First-principles data

According to rev-vdW-DF2, the reaction Rh(acac)(cod)* → Rh(cyclo[CH2CH2CHCHCH2CHCHCH])(acac)* + H* on Rh(211) precovered with 5.6 Al per nm² (1.78 nm² cell, acac: acetylacetonate, cod: 1,5-cyclooctadiene) has a transition-state C–H bond length for the bond being broken of 1.63 Å, a ν$_{imag}$ of the transition state (magnitude, slab frozen) of 865 cm^-1, a q$_{ads}$(TS), net Bader charge of -1.32 e and a change in forward activation energy on including zero-point energy of -0.21 eV.

At the rev-vdW-DF2 level, CH$_{3}$(ads) → CH$_{2}$(ads) + H(ads) on Al/Cu-terminated θ-CuAl$_{2}$(101) shows a transition-state C–H bond length for the bond being broken of 1.92 Å, a ν$_{imag}$ of the transition state (magnitude, slab frozen) of 881 cm^-1, a q$_{ads}$(TS), net Bader charge of -1.05 e and a change in forward activation energy on including zero-point energy of -0.14 eV.

According to rev-vdW-DF2, the Ni(CH$_{2}$CHCH$_{2}$)$_{2}$* → Ni(CH$_{2}$CHCH$_{2}$)(CH$_{2}$CHCH)* + H* step on Ni-terminated δ-Ni$_{2}$Si(100), indexed with b < a < c, at an Si precoverage of 13.4 nm⁻² (surface cell area 1.05 nm²) (remark: the surface itself rearranges) has a transition-state C–H bond length for the bond being broken of 1.63 Å, a ν$_{imag}$ of the transition state (magnitude, slab frozen) of 865 cm^-1, a q$_{ads}$(TS), net Bader charge of -1.86 e and a change in forward activation energy on including zero-point energy of -0.19 eV.

At the rev-vdW-DF2 level, the C$_{2}$H$_{6}$* → C$_{2}$H$_{5}$* + H* step on the (001) face of Al/Cu-terminated η2-CuAl, indexed with b < c < a shows a transition-state C–H bond length for the bond being broken of 1.58 Å, a ν$_{imag}$ of the transition state (magnitude, slab frozen) of 1170 cm^-1, a q$_{ads}$(TS), net Bader charge of -0.58 e and a change in forward activation energy on including zero-point energy of -0.17 eV.

According to rev-vdW-DF2, CH$_{3}$CO* → CH$_{2}$CO* + H* on Pt(111) has a transition-state C–H bond length for the bond being broken of 1.47 Å, a ν$_{imag}$ of the transition state (magnitude, slab frozen) of 729 cm^-1, a q$_{ads}$(TS), net Bader charge of 0.10 e and a change in forward activation energy on including zero-point energy of -0.15 eV.

According to rev-vdW-DF2, the reaction EtCpH* → (EtCp)* + H* on Al-terminated Ni2Al3(10-11) (EtCpH: 1-ethylcyclopentadiene) has a transition-state C–H bond length for the bond being broken of 1.67 Å, a ν$_{imag}$ of the transition state (magnitude, slab frozen) of 654 cm^-1, a q$_{ads}$(TS), net Bader charge of -1.50 e and a change in forward activation energy on including zero-point energy of -0.15 eV.

According to rev-vdW-DF2, the reaction Ru(cymene)(tmm)* → Ru(CH2C(CH)CH2)(cymene)* + H* on Ru(0001) precovered with 7.5 CO per nm² (1.59 nm² cell, cymene: p-cymene, tmm: trimethylenemethane) (remark: a lower path may have been missed) has a transition-state C–H bond length for the bond being broken of 1.61 Å, a ν$_{imag}$ of the transition state (magnitude, slab frozen) of 819 cm^-1, a q$_{ads}$(TS), net Bader charge of 0.33 e and a change in forward activation energy on including zero-point energy of -0.14 eV.

At the rev-vdW-DF2 level, the reaction CH3CH2OH* → CH2CH2OH* + H* on Mo(110) precovered with 10.7 CO per nm² (1.12 nm² cell) (remark: the barrier may be too high, as the path starts above the reactants' lowest state) shows a transition-state C–H bond length for the bond being broken of 1.59 Å, a ν$_{imag}$ of the transition state (magnitude, slab frozen) of 656 cm^-1, a q$_{ads}$(TS), net Bader charge of -0.24 e and a change in forward activation energy on including zero-point energy of -0.17 eV.

According to rev-vdW-DF2, the reaction CH4* → CH3* + H* on Ir(211) precovered with 8.2 CH3 per nm² (1.09 nm² cell) (remark: the barrier may be too high, as the path starts above the reactants' lowest state) has a transition-state C–H bond length for the bond being broken of 1.43 Å, a ν$_{imag}$ of the transition state (magnitude, slab frozen) of 787 cm^-1, a q$_{ads}$(TS), net Bader charge of 0.00 e and a change in forward activation energy on including zero-point energy of -0.08 eV.

At the rev-vdW-DF2 level, the reaction NiCp2* → Ni(cyclo[CCHCHCHCH])(Cp)* + H* on Ni/Si-terminated NiSi(111) precovered with 5.2 Cl per nm² (surface cell area 1.54 nm²) (remark: the layer rearranges into a higher form than its reference, and a lower one may exist; the search may have missed a lower arrangement of the layer) shows a transition-state C–H bond length for the bond being broken of 1.60 Å, a ν$_{imag}$ of the transition state (magnitude, slab frozen) of 767 cm^-1, a q$_{ads}$(TS), net Bader charge of -0.41 e and a change in forward activation energy on including zero-point energy of -0.19 eV.

According to rev-vdW-DF2, the reaction Ni(Me-amd)2* → Ni(CH3NC(CH3)NCH2)(Me-amd)* + H* on Al/Ni-terminated NiAl(110) precovered with 1.8 CH3CH(CH2)CH3 per nm² (1.64 nm² cell, Me-amd: N,N'-dimethylacetamidinate) has a transition-state C–H bond length for the bond being broken of 1.70 Å, a ν$_{imag}$ of the transition state (magnitude, slab frozen) of 594 cm^-1, a q$_{ads}$(TS), net Bader charge of -2.17 e and a change in forward activation energy on including zero-point energy of -0.21 eV.